Computed values

| compound | case | theory | remark | result |
|---|---|---|---|---|
| baddeleyite (zirconia) | Zr-site Ca neighboring O-site N, charge +3, on the O site with 3 Zr at 2.05 to 2.16 Å, atom: Ca with 6 O at 2.15 to 2.35 Å, part of the defect | HSE06 ΔSCF on r2SCAN geometries | such values missed their lab check, which had only other elements | ΔE_B(Ca 2p) relative to Ca_Zr (q = -2) 1.43 eV |
| fluorite calcium fluoride | Ca-site La neighboring a native F interstitial, charge 0, atom: Ca with 9 F at 2.34 to 2.67 Å, 2.7 Å from the defect | HSE06 ΔSCF on r2SCAN geometries | such values missed their lab check, which had only other elements | binding-energy shift of the Ca 2p photoemission peak from its position in the defect-free material 0.15 eV |
| α-alumina | Al-site Ca neighboring O-site N, charge 0, atom: Ca with 5 O at 2.10 to 2.42 Å and 1 N at 2.21 Å, part of the defect | r2SCAN ΔSCF | such values missed their lab check, which had only other elements | ΔE_B(Ca 2p) relative to Ca_Al (q = -1) 1.13 eV; initial-state contribution to the Ca 2p core-level shift relative to substitutional Ca on the Al site in charge state -1 1.32 eV; final-state relaxation contribution to the Ca 2p BE shift (reference: Ca on the Al sublattice at charge -1) -0.19 eV |